monoclinic MgCu$_{2}$In$_{2}$S$_{5}$ (Cm) was studied in DFT-PBEsol, where its volume per atom equals 21.2 A^3/atom.
A neutral Mo-on-vanadium antisite defect in rhombohedral V$_{3}$Mo$_{4}$ (R-3) (28-atom simulation cell, Mo-rich chemical potentials) was studied in DFT-HSE06 (remark: doubtful: it includes the strain energy of another functional's geometry), where its formation enthalpy equals -0.36 eV.
rhombohedral NaRhSe$_{2}$ (R-3m) was studied in GW (G0W0 from r2SCAN), where its calculated largest energy gap near the Fermi level equals 1.331 eV and its calculated gap between the highest occupied and lowest unoccupied levels equals 1.331 eV.
Within MACE-MPA-0 (machine-learned potential), trigonal HfLi$_{3}$AuHg (P3m1) is found to have an isotropic shear modulus μ (Hill approximation) of 14.00 GPa, a Young's modulus (Voigt–Reuss–Hill average) of 37.49 GPa, an ω$_{max}$(Γ) of the simulation cell of 346.7 cm-1, a Poisson's ratio (Voigt–Reuss–Hill average) of 0.339, a v$_{L}$ (polycrystal) of 2.538 km s⁻¹ and an aggregate shear-wave velocity V$_{S}$ of 1.253 km s⁻¹.
Within r2SCAN+rVV10, S replacing O in quadruple perovskite CaMn$_{3}$V$_{4}$O$_{12}$ (1 out of 24) is found to have a DOS within ~0.4 eV of E$_{F}$ of 0.282 states/eV per atom, a degree of spin polarisation around E$_{F}$ of 99.86 %, a net spin magnetization integrated over the cell of 38 μ_B and a highest spin moment of any atom of 3.870 μ_B.
Within DFT-r2SCAN, the (010) orthorhombic MnAlSi surface (Pnma) (9.1 Å slab) (remark: doubtful) is found to have a magnetization M of 0.26 μB/atom.
The neutral O interstitial in monoclinic Co$_{2}$Ni$_{3}$Al$_{2}$ (C2/m) (28-atom supercell, referenced to the pure elements) was studied in DFT-PBEsol, where its formation enthalpy equals -0.22 eV.
the (11-20) rhombohedral RhCo$_{5}$Ni surface (R3m) (6.3 Å slab) was studied in DFT-r2SCAN, where its E$_{surf}$ equals 2.40 J/m2.
Zn replacing Ti in r-TiAl$_{2}$ (1 out of 8) was studied in DFT (LDA) (remark: doubtful: it includes the strain energy of another functional's geometry), where its substitution energy equals 1.76 eV.
Ta7Se12 (C2/m) was studied in rVV10, where its softest optical mode frequency at q = 0 (negative if unstable) equals 37.77 cm-1.
Y replacing La (14-fold site) in rhombohedral La$_{3}$Ir$_{2}$ (R-3) (1 out of 18) was studied in rev-vdW-DF2, where its DOS within ~0.4 eV of E$_{F}$ equals 0.765 states/eV per atom.
A neutral Ge monovacancy (5-fold site) in tetragonal SrIrGe$_{3}$ (I4mm) (25-atom supercell, referenced to the pure elements) was studied in DFT-PBEsol, where its formation enthalpy equals 2.15 eV.
Within MACE-MPA-0 (machine-learned potential), a neutral Hf monovacancy (site 1 of 2) in trigonal Hf$_{2}$Ta$_{2}$SSe$_{7}$ (P3m1) (36-atom supercell, referenced to the pure elements) (remark: doubtful: it includes the strain energy of another functional's geometry) is found to have a formation enthalpy of 6.35 eV.
Hf replacing Sc (3-fold site) in hexagonal Sc$_{3}$C$_{2}$Sb (P6$_{3}$/mmc) (1 out of 18) was studied in HSEsol (remark: doubtful: the cells may differ in a second way, such as a distortion that only some of them made, so their differences needn't come from the stated change), where its DOS within ~0.4 eV of E$_{F}$ equals 0.236 states/eV per atom.
Within DFT-HSE06, the (010) surface of PbGe2F6 (C2/m) (6.9 Å film) (remark: doubtful: the cells may differ in a second way, such as a distortion that only some of them made, so their differences needn't come from the stated change) is found to have a calculated direct gap E$_{g}$,dir of 5.702 eV.
Within rMS-RPBEl, a neutral Sc-on-Sb antisite defect (site 2 of 2) in hexagonal scandium antimonide (ScSb) (P6$_{3}$/mmc) (32-atom simulation cell, Sb-rich chemical potentials) (remark: doubtful: it includes the strain energy of another functional's geometry) is found to have a formation enthalpy of 6.09 eV.
the (11-20) rhombohedral InSbTe$_{2}$ surface (R3m) (4.3 Å slab) was studied in DFT-PBEsol, where its EA equals 3.70 eV.
Within SCAN+rVV10, the (010) orthorhombic Ag$_{2}$GeTe$_{3}$ surface (Cmc2$_{1}$) (11.4 Å slab) is found to have a calculated direct gap E$_{g}$,dir of 0.599 eV.
Within DFT (LDA), B replacing Te in rocksalt gallium telluride (12.5% B-doped) is found to have a DOS within ~0.4 eV of E$_{F}$ of 0.314 states/eV per atom.
Within DFT (LDA), tetragonal GaGe$_{2}$Sb (I-42d) is found to have a calculated band gap of 0.00 eV.
the (010) monoclinic InAlSe$_{2}$ surface (Cc) (8.7 Å slab) was studied in BEEF-vdW, where its EA equals 3.40 eV.
Within r2SCAN+rVV10, Sb substituting for S in FeSeS (P21/c) (1 in 8) is found to have a net spin magnetization integrated over the cell of 1 μ_B and a highest spin moment of any atom of 0.548 μ_B.
Within DFT-PBEsol, a neutral I monovacancy (site 4 of 5) in triclinic AgHg$_{2}$I$_{5}$ (P1) (simulation box of 32 atoms) is found to have a mean radial shift ⟨Δr⟩ of the defect's first neighbours (negative if inward) of 0.386 angstrom and a largest displacement of a host atom of 1.000 angstrom.
Zn replacing B in rhombohedral Ba$_{2}$SrB$_{2}$O$_{6}$ (R-3m) (1 out of 8) was studied in DFT-r2SCAN, where its length of lattice vector a equals 5.585 angstrom, its c-axis lattice parameter equals 18.75 angstrom, its ⟨d$_{NN}$⟩ (dopant site, 3-fold coordination) equals 1.796 angstrom and its change in cell volume per atom equals 2.225 %.
B substituting for P (next to 3 Mo and 3 W) in TaW2MoP4 (P3m1) (1 in 16) was studied in HISS, where its DOS within ~0.4 eV of E$_{F}$ equals 0.313 states/eV per atom.
Within DFT-r2SCAN, Rb substituting for Ba in BaPt2In (P63/mmc) (1 in 8) is found to have a substitution energy of 1.91 eV.
tetragonal MgZnS$_{2}$ (I-42d) was studied in optB86b-vdW, where its calculated largest energy gap near the Fermi level equals 2.746 eV and its calculated gap between the highest occupied and lowest unoccupied levels equals 2.746 eV.
tetragonal La$_{3}$Y$_{12}$Sc (P4/mmm) was studied in DFT-r2SCAN, where its DOS within ~0.4 eV of E$_{F}$ equals 1.613 states/eV per atom.
Within DFT-PBEsol, the (11-20) hexagonal RbY$_{2}$TlS$_{4}$ surface (P-6m2) (10.0 Å slab) is found to have an IP of 4.21 eV.
Within DFT-PBEsol, Nb replacing Zr (18-fold site) in hexagonal Zr$_{2}$Co$_{12}$P$_{7}$ (P-6) (1 out of 4) is found to have a DOS within ~0.4 eV of E$_{F}$ of 0.779 states/eV per atom, a degree of spin polarisation around E$_{F}$ of -16.57 %, a net spin magnetization integrated over the cell of 8.85 μ_B and a highest spin moment of any atom of 0.662 μ_B.
monoclinic Y$_{7}$AuO$_{12}$ (C2/c) (dopants far apart) was studied in GAM, where its calculated gap between the highest occupied and lowest unoccupied levels equals 0.366 eV.
trigonal Co$_{4}$NiCu (P3m1) was studied in DFT-PBEsol (remark: without LO-TO splitting), where its highest Γ-point phonon frequency equals 301 cm-1.